Computed values

Calculations on Ba<sub>3</sub>Al<sub>2</sub>Si<sub>2</sub>(010) in Immm (7.5 Å slab) with GGA-PBEsol yield a specific surface energy of 0.81 J/m².
Calculations on the (11-20) surface of CoNi2Si6 in P-3m1 (5.7 Å film) with LDA (remark: doubtful: it includes the strain energy of another functional's geometry) yield a specific surface energy of 1.91 J/m².
Calculations on L12 Fe<sub>3</sub>Pd(111) (8.6 Å slab) with MACE-MPA-0 (machine-learned potential) yield a specific surface energy of 1.72 J/m².
Calculations on WMoSi<sub>4</sub>(010) in Cmmm (15.6 Å slab) with SevenNet-l3i5 (machine-learned potential) yield a specific surface energy of 1.71 J/m².
With r2SCAN+D4, we obtain for face-centered cubic In(110) (9.8 Å slab) a specific surface energy of 0.50 J/m². As measured, In (I4/mmm) has a mean surface energy of 0.6 J/m².
Calculations on CoCu<sub>2</sub>(001) in I4/mmm (16.8 Å slab) with GGA-PBE yield a specific surface energy of 1.48 J/m².
With SevenNet-l3i5 (machine-learned potential), we obtain for SrAl<sub>2</sub>Si<sub>2</sub>(10-11) in P-3m1 (6.5 Å slab) a specific surface energy of 0.63 J/m².
With PW91, we obtain for the (0001) surface of Au2Cu in P-3m1 (13.2 Å film) a specific surface energy of 0.84 J/m².
With RPBE, we obtain for GeS(11-20) in R3m (3.8 Å slab) (remark: doubtful: it includes the strain energy of another functional's geometry) a specific surface energy of -0.09 J/m².
With GGA-PBE, we obtain for HfTiO<sub>4</sub>(010) in P2<sub>1</sub>/m (7.3 Å slab) a specific surface energy of 0.49 J/m².
Calculations on the (010) surface of Ba2LaNbO6 in C2/m (9.2 Å film) with PET-MAD-S 1.6+D3(BJ) (machine-learned potential) yield a specific surface energy of 1.43 J/m².
With GGA-PBE, we obtain for beta-HgS(110) in F-43m (10.4 Å slab) a specific surface energy of 0.18 J/m².